DFT results

Formula	Space group	Method	Remark	ΔH_mix relative to MgHN (Ama2) and CaHN (Ama2) [meV atom⁻¹]
CaMg₃H₄N₄	P2	PET-OMat-S (machine-learned potential)	doubtful: the cell and its end members may not have kept one structure	40.75
CaMgH2N2	Pnnm	SOGGA	doubtful: the cell and its end members may not have kept one structure	65.79